DFT results

Calculations on LiMnN in Pmn21 with PBEsol+DMFT yield a largest screened d-shell local moment in the paramagnetic phase of 1.230 μB, a max. d-shell μ$_{inst}$ of 2.307 μB and a QP mass enhancement of 3.091.
With r2SCAN, we obtain for ordered In$_{0.5}$Ga$_{0.5}$P$_{0.5}$As$_{0.5}$ in No. 6 an a of 7.106 Å, a unit-cell parameter b of 4.072 Å, a unit cell dimension c of 10.03 Å, a crystallographic density D$_{x}$ of 4.989 g/cc, a nearest-neighbor distance averaged over all atoms of 2.456 Å and a lattice parameter β (conventional cell) of 90.45 degrees.
Calculations on Ir$_{2}$VTa in No. 139 with SevenNet-l3i5 (machine-learned potential) yield a relative energy vs. the P4/mmm ordering with 0% heteroatomic pairs of -34.55 meV atom⁻¹.
With MACE-MPA-0 (machine-learned potential), we obtain for NiMg$_{2}$O$_{4}$ in No. 65 a cell volume per atom of 10.6 A^3/atom.
Calculations on NbAlLu$_{2}$O$_{7}$ in No. 8 (+1.6% (001) biaxial strain) with AM05 yield a calculated smallest valence-to-conduction band gap at the same k-point of 4.100 eV.
With PBEsol, we obtain for SnCo$_{7}$FeTa$_{3}$ in No. 160 (under 3 GPa) a net magnetic moment μ of 0.35 μB/atom.
Calculations on PdRuSc$_{2}$ in No. 225 with PET-MAD-S 1.6 (machine-learned potential) yield a cell volume per atom of 16.8 A^3/atom.
Calculations on Al$_{5}$Mn$_{2}$Mg in No. 139 with SevenNet-0 (machine-learned potential) yield a bulk modulus of 83 GPa.
With r2SCAN, we obtain for BiSc$_{2}$LiO$_{6}$ in No. 146 (-2.25% (0001) biaxial strain) (remark: doubtful) an electron effective mass m* of 0.79 mₑ.
Calculations on NiCaCl$_{6}$ in No. 148 with HSE12s yield an electron effective mass m* of 2.86 mₑ.
Calculations on ordered LiMg$_{0.5}$Cd$_{0.5}$N in No. 160 with HSEsol yield a calculated E$_{g}$ of 1.45 eV.
Calculations on BiSr$_{2}$RbO$_{5}$ in No. 71 with SevenNet-l3i5 (machine-learned potential) yield a lowest q = 0 optical phonon frequency ν$_{opt}$ (minus sign if imaginary) of 51.78 cm-1.